With transition-state theory on rev-vdW-DF2//r2SCAN+rVV10, we obtain for the reaction imidazole → N2C3H3* + H* (by N-H scission, opening one of the surface's Si-N bonds) on a-Si3N4 with 4.3 NH2/nm² and 4.3 NH/nm² (supercell area 1.16 nm², p_gas = 10 Pa) (remark: this method missed its lab check on sticking probabilities; its edge-sharing tetrahedra may be unusually reactive; one patch of a glass that a learned potential made; the slab has a lower form) a Arrhenius activation energy of the reaction from the adsorbed state (250 °C) of 0.96 eV, a log10 of the rate constant of the reaction from the adsorbed state in s⁻¹ (250 °C) of 3.2, a log10 of the reverse rate constant in s⁻¹ (250 °C) of 5.6 and a log10 of the forward rate per site in s⁻¹, ignoring the reverse reaction (250 °C) of -1.9.
With transition-state theory on rev-vdW-DF2//r2SCAN+rVV10, we obtain for the reaction [C4H11NSi]H* + RuO4 → [C4H11NSi]ORuO2(OH)* at a full inhibitor layer of bis(dimethylamino)dimethylsilane (bound by SiMe2(NMe2)2 + H* → SiC4H12N* + C2H7N; 0.7 per nm²) on SiOCH model surface of methylated a-SiO2 (2.8 Si-CH3/nm², 1.4 OH/nm²) (supercell area 1.45 nm², p_gas = 10 Pa) (remark: not checked against measurements; one patch of a glass that a learned potential made; the slab may have a lower form; with estimated vibrations) a Arrhenius activation energy of the reaction from the adsorbed state (250 °C) of 0.14 eV, a log10 of the rate constant of the reaction from the adsorbed state in s⁻¹ (250 °C) of 11.2, a log10 of the reverse rate constant in s⁻¹ (250 °C) of 5.3 and a log10 of the forward rate per site in s⁻¹, ignoring the reverse reaction (250 °C) of 2.8.